crystal, symmetry, case, theory, result
ordered PtSe1.5Te0.5, "P2/m, No. 10", "bromine-for-tellurium substitution (BrTe), 1 out of 4", r2SCAN+rVV10, electronic density of states near the Fermi level (within about 0.4 eV) 0.319 states/eV per atom
ordered Mg0.25Zn0.75InAsSe, "R3m, No. 160", -, CAM-B3LYP, theoretical band gap Eg 3.5 eV